* Cu2CdZrS2Se2 (Fmm2, orthorhombic): GGA-PBEsol (remark: doubtful) reciprocal of the direction-averaged inverse hole effective mass 0.972 m₀
* Hf2Sn3S10 (P-3m1, trigonal): optPBE-vdW reciprocal of the direction-averaged inverse hole effective mass 1.122 m₀
* CaSc2SnO6 (R3, rhombohedral): r2SCAN meta-GGA reciprocal of the direction-averaged inverse hole effective mass 2.682 m₀
* Na2SrSbF (P4/mmm, tetragonal): DFT-LDA reciprocal of the direction-averaged inverse hole effective mass 0.244 m₀, modulus of rigidity (Hill average) 30.85 GPa, polycrystalline Young's modulus (Hill) 74.35 GPa, single-crystal elastic constant C11 85.48 GPa, single-crystal elastic constant C12 25.70 GPa
* CdHg2ZnS4 (Cm, monoclinic): HSE06 hybrid DFT reciprocal of the direction-averaged inverse hole effective mass 0.303 m₀
* Tl2BiOF5 (I4mm, tetragonal): DFT-LDA reciprocal of the direction-averaged inverse hole effective mass 0.988 m₀
* CdMgZnSSe2 (Cc): TASK reciprocal of the direction-averaged inverse hole effective mass 0.504 m₀
* B5PAs2Sb2 (Imm2, orthorhombic): vdW-DF2 reciprocal of the direction-averaged inverse hole effective mass 0.250 m₀
* BaCu2HfSe4 (I222, orthorhombic): BLYP reciprocal of the direction-averaged inverse hole effective mass 0.600 m₀
* LiTaN2 (I-42d, tetragonal): r2SCAN meta-GGA reciprocal of the direction-averaged inverse hole effective mass 1.598 m₀
* Ca2HfZrN4 (P2/m, monoclinic): GGA-PBEsol reciprocal of the direction-averaged inverse hole effective mass 0.383 m₀, modulus of rigidity (Hill average) 135.8 GPa, polycrystalline Young's modulus (Hill) 324.6 GPa, maximum zone-centre vibrational frequency of the computational cell 617.7 cm⁻¹, Poisson's ratio ν_H in the Hill approximation 0.195, v_L (polycrystal) 7.401 km s⁻¹
* ScLiSe2 (P-3m1, trigonal): r2SCAN meta-GGA reciprocal of the direction-averaged inverse hole effective mass 0.394 m₀
* Ag2ScBO4 (I-4, tetragonal): HSE06 hybrid DFT (remark: doubtful) reciprocal of the direction-averaged inverse hole effective mass 1.790 m₀
* CaAl2ZrO6 (R3, rhombohedral): GGA-PBEsol reciprocal of the direction-averaged inverse hole effective mass 1.794 m₀, modulus of rigidity (Hill average) 96.06 GPa, polycrystalline Young's modulus (Hill) 241.6 GPa, single-crystal elastic constant C11 359.7 GPa, single-crystal elastic constant C12 159.0 GPa
* LiCuZnSnS2Se2 (P1, triclinic): mBJ reciprocal of the direction-averaged inverse hole effective mass 0.851 m₀
* CaSrSTe (R3m, rhombohedral): GGA-PBEsol reciprocal of the direction-averaged inverse hole effective mass 0.390 m₀, modulus of rigidity (Hill average) 28.98 GPa, polycrystalline Young's modulus (Hill) 71.84 GPa, single-crystal elastic constant C11 80.71 GPa, single-crystal elastic constant C12 25.18 GPa
* BeZnTe2 (I-42d, tetragonal): WC reciprocal of the direction-averaged inverse hole effective mass 0.249 m₀
* SrCuP (F-43m): TASK reciprocal of the direction-averaged inverse hole effective mass 0.464 m₀
* In3GaSe4I4 (P1, triclinic): HSE06+D3(BJ) reciprocal of the direction-averaged inverse hole effective mass 0.510 m₀, modulus of rigidity (Hill average) 9.60 GPa, polycrystalline Young's modulus (Hill) 24.73 GPa, maximum zone-centre vibrational frequency of the computational cell 260.2 cm⁻¹, mixing energy relative to GaSeI and InSeI in the C2/m structure 3.329 meV/atom, Poisson's ratio ν_H in the Hill approximation 0.288
* CsLi2Sb (R-3m, rhombohedral): LDA (VWN) reciprocal of the direction-averaged inverse hole effective mass 0.299 m₀
* AuCuGa2Se4 (I-4, tetragonal): r2SCAN+D3(BJ) (remark: doubtful: the gap is so narrow that the bands may be inverted) reciprocal of the direction-averaged inverse hole effective mass 0.110 m₀
* LiBeP (P4/nmm, tetragonal): DFT-LDA reciprocal of the direction-averaged inverse hole effective mass 0.354 m₀
* RbMg4PAs2 (P4/mmm): optPBE-vdW reciprocal of the direction-averaged inverse hole effective mass 0.751 m₀, modulus of rigidity (Hill average) 17.71 GPa, polycrystalline Young's modulus (Hill) 44.28 GPa, single-crystal elastic constant C11 83.80 GPa, single-crystal elastic constant C12 14.07 GPa
* MgZn2Hg2Te5 (Imm2, orthorhombic): r2SCAN+rVV10 reciprocal of the direction-averaged inverse hole effective mass 0.189 m₀
* Sc2MoO6 (I-42m, tetragonal): TM reciprocal of the direction-averaged inverse hole effective mass 1.938 m₀
* NbIrSi (F-43m, cubic): HLE17 reciprocal of the direction-averaged inverse hole effective mass 0.372 m₀
* Cd5OTe4 (I-4m2, tetragonal): GGA-PBEsol reciprocal of the direction-averaged inverse hole effective mass 0.692 m₀, modulus of rigidity (Hill average) 11.49 GPa, polycrystalline Young's modulus (Hill) 31.95 GPa, single-crystal elastic constant C11 75.78 GPa, single-crystal elastic constant C12 39.51 GPa
* BaSe2Te (Cc, monoclinic): r2SCAN meta-GGA (remark: doubtful: it relaxed to a cell whose proportions differ from the given one's by over 8%) reciprocal of the direction-averaged inverse hole effective mass 0.823 m₀, modulus of rigidity (Hill average) 8.35 GPa, polycrystalline Young's modulus (Hill) 21.88 GPa, Poisson's ratio ν_H in the Hill approximation 0.311, v_L (polycrystal) 2.575 km s⁻¹
* ZrHfGeS6 (P3m1): rVV10 (remark: doubtful: the gap is so narrow that the bands may be inverted) reciprocal of the direction-averaged inverse hole effective mass 0.516 m₀
* BaMgAu2V2O8 (P-3, trigonal): r2SCAN meta-GGA reciprocal of the direction-averaged inverse hole effective mass 1.396 m₀
* MgCdZn4Se2Te4 (C222, orthorhombic): HSE12 reciprocal of the direction-averaged inverse hole effective mass 0.300 m₀, modulus of rigidity (Hill average) 20.86 GPa, polycrystalline Young's modulus (Hill) 54.81 GPa, maximum zone-centre vibrational frequency of the computational cell 288.4 cm⁻¹, mixing energy relative to CdZn2SeTe2 and MgZn2SeTe2 in the I-4m2 structure -0.506 meV/atom, Poisson's ratio ν_H in the Hill approximation 0.314
* In2GaAl2P3Sb2 (Cm): GGA-PBEsol reciprocal of the direction-averaged inverse hole effective mass 0.275 m₀, maximum zone-centre vibrational frequency of the computational cell 411.4 cm⁻¹, mixing energy relative to Ga3Al2P3Sb2 and In3Al2P3Sb2 in the Imm2 structure -1.693 meV/atom